DFT results

We ran DFT (PBEsol) on AlB4N5 [I-4] and found that its static k value is 8.

We ran M05 on Na₂TiTeO₆ [R3, rhombohedral] (-0.8% equibiaxial strain in (0001)) and found that its calculated band gap is 5.5 eV.

We ran HLE17 on TbOF [P4/nmm, tetragonal] and found that its density of states within about 0.2 eV of the Fermi energy is 1.708 states/eV per atom, its spin polarization P close to the Fermi level is -100 % and its highest spin magnetic moment among all atomic sites is 5.635 μB.

When SrCdF₄ [I4₁/a, tetragonal] is calculated with PET-MAD-S 1.6+D3(BJ) (machine-learned potential) (remark: doubtful), the wavenumber of the lowest-lying optical phonon at the Brillouin zone centre (negative if imaginary) is 35.95 1/cm.

We ran MACE-MPA-0 (machine-learned potential) on Ni₂CuIn [P4/mmm, tetragonal] and found that its wavenumber of the lowest-lying optical phonon at the Brillouin zone centre (negative if imaginary) is 110.2 1/cm.

We ran DFT (PBEsol) on ScCd2 [P6/mmm] (on the lattice of YCd2) and found that its (ρλ)_ab is 12.86 10⁻¹⁶ Ω m² and its out-of-plane (c-axis) ρλ product is 7.516 10⁻¹⁶ Ω m².

We ran hybrid DFT (HSE06) on Pb₆ZnSe₇ [I4/mmm, tetragonal] (remark: doubtful) and found that its harmonic average of the effective mass of holes over crystal directions is 0.253 m_e.

We ran DFT (r2SCAN) on Li₃BiTe₄ [Cmmm, orthorhombic] and found that its V/N is 27 A^3/atom.